- a free-standing (111) film of 6 cation layers cut from cubic (fluorite, Fm-3m) CeO2, 1×2 cell, bare, doped with 1 Hf for Ce per 102 Å² cell, dopants in the second cation layer: PBEsol on r²SCAN+rVV10 geometries (remark: not checked against measurements) solution energy (taking up monoclinic HfO2 and giving off fluorite CeO2) 0.716 eV per Hf, change on doping in the vacuum-level step (face near the dopants minus far face) 0.00 eV
- freestanding ZrO2 membrane with (100) faces and 6 cation layers, derived from the polar oIII polymorph (Pca2_1), polar axis c, 1×2 cell, bare, 1 Hf for Zr per 51 Å² cell, dopants in the outermost cation layer: LDA on r²SCAN+rVV10 geometries (remark: not checked against measurements; the doped film is only metastable) solution energy (taking up monoclinic HfO2 and giving off monoclinic ZrO2) 0.110 eV per Hf, change on doping in the vacuum-level step (face near the dopants minus far face) 0.04 eV